DFT results

Task: estimate the r2SCAN+rVV10 result for Sc3AsSe3 [I4132].
Answer: bulk modulus 63 GPa

Q: What does r²SCAN give for Sc$_7$ThN$_8$ [Fm$\bar{3}$m]?
A: The bulk modulus is 202 GPa.

Q: What does r2SCAN+rVV10 give for Pt$_2$Bi$_5$ [C2/c]?
A: The bulk modulus is 76 GPa.

Q: What does r²SCAN give for Ti$_2$Pt$_2$C [P$\bar{3}$m1]?
A: The bulk modulus is 210 GPa.

Task: estimate the r²SCAN result for Nb2ReRuAu2 [Pmma].
Answer: bulk modulus 212 GPa

Task: estimate the r2SCAN+rVV10 result for LiMgCd$_4$Zn$_5$InS$_{12}$ [P2/m].
Answer: bulk modulus 52 GPa

Task: estimate the r²SCAN result for CuMgWMoO8 [P-1].
Answer: bulk modulus 131 GPa

Q: What does r²SCAN give for Th3Be2GaSi4 [P-3m1]?
A: The bulk modulus is 108 GPa.

Q: What does r²SCAN give for Zr$_3$Si$_2$As$_4$ [Pnma]?
A: The bulk modulus is 122 GPa.

Task: estimate the r²SCAN result for RbKLi2Mn4As4 [P4/nmm].
Answer: bulk modulus 31 GPa

Q: What does r²SCAN give for TiAl$_2$Si [P4$_2$/mmc]?
A: The bulk modulus is 128 GPa.

Task: estimate the r2SCAN+rVV10 result for ZnIn3As3Se [R3m].
Answer: bulk modulus 60 GPa

Q: What does r2SCAN+U+rVV10 give for Cu$_5$Ga$_5$O$_{10}$N$_2$ [P2/m]?
A: The bulk modulus is 48 GPa.

Q: What does r²SCAN give for Pt$_5$Cd$_3$ [Pmmm]?
A: The bulk modulus is 181 GPa.

Task: estimate the r²SCAN result for ThZnAsN [P6$_3$mc].
Answer: bulk modulus 106 GPa

Q: What does r²SCAN give for Fe$_3$Co$_2$As$_4$ [Cm]?
A: The bulk modulus is 90 GPa.